First-principles data

With rev-vdW-DF2, we obtain for the band of the antisymmetric N-C stretch of CH3 bonded to N (mixed with the rock of CH3 bonded to N; bend of OH bonded to Si; the lower in wavenumber of 2 such; one mode per cell) at the reacting site before the step O-Hf(C5H5)(NMe2)2* → O-HfH(C5H5)(NMe2)* + MeN=CH2 (earlier: HfCp(NMe2)3 binds at O-H and loses NMe2 as HNMe2) on hydroxylated (101) face of α-cristobalite SiO2 with 4.9 OH nm⁻² present as single silanols (in-plane cell area of 1.6 nm²) (remark: such values missed their lab check in r2SCAN+rVV10) an ω_harm of 1108 cm^-1.
With rev-vdW-DF2, we obtain for the band of the wag of CH2 bonded to C and S (mixed with the rock of CH3 bonded to C; one mode per cell) at the reacting site after the step EtSH → SEt* + H* (EtSH dissociates at a bond to H) on pristine Cu(111) (in-plane cell area of 0.9 nm²) (remark: such values missed their lab check in r2SCAN+rVV10; the product may have lower forms) an ω_harm of 1209 cm^-1.
With HSE06 at r²SCAN's lattice, we obtain for a complex of a substitutional S impurity and an interstitial Cl atom in Si-I (charge +1, Cs symmetry, local vibrational mode: the only one, mainly a stretch of Si-Cl) a harmonic mode frequency ω (64-site supercell, Brillouin zone sampled at one point) of 565 cm^-1.
Calculations on a complex of substitutional C on the O site and substitutional Ca on the Hf site in monoclinic HfO2 (charge -1, at a 3-fold site of O, C1 symmetry, local vibrational mode: the only one) with HSE06 at r²SCAN's lattice (remark: its lab check passed, but had no case like this) yield a harmonic vibrational wavenumber of 918 cm^-1.
Calculations on interstitial H in wurtzite GaN [P63mc] (charge -1, C3v symmetry, local vibrational mode: the 2nd highest of 2) with HSE06 at r²SCAN's lattice yield a harmonic vibrational wavenumber of 1250 cm^-1.
With DFT (r2SCAN), we obtain for a complex of substitutional Cl on the C site and an interstitial H atom in 4H-SiC [No. 186] (4H polytype, charge 0, Cs symmetry, local vibrational mode: the 2nd highest of 3, a bend or wag of H across its bond to Si) a harmonic vibrational wavenumber of 1415 cm^-1 and a harmonic frequency with the defect's H replaced by D of 1050 cm^-1.
With RPBE at r²SCAN's lattice, we obtain for Si on Zr's site next to Ti on Zr's site in monoclinic ZrO2 [P21/c] (charge 0, C1 symmetry, local vibrational mode: the 2nd highest of 3, mainly a stretch of O-Si) (remark: its lab check passed, but had no case like this; the structure may be metastable in r2SCAN) a harmonic vibrational wavenumber of 854 cm^-1.
With ωB97X-D3(BJ), we obtain for gaseous TeS2⁻ (doublet, anion of: tellurium disulfide) an ω_harm (mode 1 of 3, numbered by increasing wavenumber) of 154 cm^-1, an ω_harm (mode 2 of 3, numbered by increasing wavenumber) of 448 cm^-1 and an ω_harm (mode 3 of 3, numbered by increasing wavenumber) of 451 cm^-1.
Calculations on the band of the twist of CH2 bonded to C and S (mixed with the rock of CH3 bonded to C; one mode per cell) at the reacting site after the step EtSH → SEt* + H* (EtSH dissociates at a bond to H) on pristine Mo(110) (in-plane cell area of 1.1 nm²) with DFT (PBEsol) (remark: such values missed their lab check in r2SCAN+rVV10; the product may have lower forms) yield an ω_harm of 958 cm^-1.
Calculations on the band of the bend of NH bonded to Al and Hf (the higher in wavenumber of 2 such; one mode per cell) at the reacting site after the step N-H* + HfCl4 → N-HfCl3* + HCl on AlN(10-10) surface with each top-layer Al capped by one NH2 and each top-layer N by one H (in-plane cell area of 0.9 nm²) with rev-vdW-DF2 (remark: the product may have lower forms) yield an ω_harm of 974 cm^-1.
Calculations on C on O's site next to interstitial H in HfZrO4 [Pc] (polar orthorhombic phase, Hf and Zr in alternate (001) planes, charge +1, at a 3-fold site of O, C1 symmetry, local vibrational mode: the highest of 4, mainly a stretch of C-H) with HSE06 at r²SCAN's lattice (remark: the structure may be metastable in r2SCAN) yield a harmonic vibrational wavenumber of 3080 cm^-1.
Calculations on a complex of an interstitial H atom and an O self-interstitial in β-Ga2O3 (charge +1, at a 3-fold site of O, C1 symmetry, local vibrational mode: the 2nd highest of 4, a bend or wag of H across its bond to O) with HSE06 at r²SCAN's lattice yield a harmonic mode frequency ω (80-site supercell, Brillouin zone sampled at one point) of 1292 cm^-1.
Calculations on gaseous HfOBr2⁺ (doublet, cation of: dibromooxohafnium) with ωB97X-D3(BJ) yield an ω_harm (mode 1 of 6, numbered by increasing wavenumber) of 62 cm^-1, an ω_harm (mode 2 of 6, numbered by increasing wavenumber) of 82 cm^-1, an ω_harm (mode 3 of 6, numbered by increasing wavenumber) of 118 cm^-1, an ω_harm (mode 4 of 6, numbered by increasing wavenumber) of 298 cm^-1, an ω_harm (mode 5 of 6, numbered by increasing wavenumber) of 326 cm^-1 and an ω_harm (mode 6 of 6, numbered by increasing wavenumber) of 684 cm^-1.
With RPBE at r²SCAN's lattice, we obtain for a complex of an interstitial F atom and an interstitial H atom in monoclinic InGaZnO4 [No. 10] (Ga and Zn ordered in rows, charge 0, C1 symmetry, local vibrational mode: the 2nd highest of 6, a bend or wag of H across its bond to O) a harmonic mode frequency ω (84-site supercell, Brillouin zone sampled at one point) of 1060 cm^-1.
Calculations on the band of the O-H stretch of OH bonded to three Zn (3 modes per cell) at the reacting site before the step O-H* + MoO2Cl2 → O-MoO2Cl* + HCl on ZnO(0001) (wurtzite, hydroxylated, bridging OH 5.6/nm²) (in-plane cell area of 1.1 nm²) with DFT (PBEsol) (remark: such values missed their lab check in r2SCAN+rVV10; the slab has an unscreened polarization field) yield a harmonic freq. (intensity-weighted avg.) of 3704 cm^-1.
With DFT (r2SCAN), we obtain for a complex of substitutional C on the Si site and substitutional Hf on the Si site in β-Si3N4 (charge -2, C1 symmetry, local vibrational mode: the highest of 2, mainly a stretch of N-C) a harmonic vibrational wavenumber of 1474 cm^-1, a harmonic wavenumber ν̃ with the defect's carbon-12 atom replaced by carbon-13 of 1440 cm^-1 and a mode wavenumber in the harmonic approximation (one N 1.31 Å from the defect's C labelled as ¹⁵N rather than ¹⁴N) of 1456 cm^-1.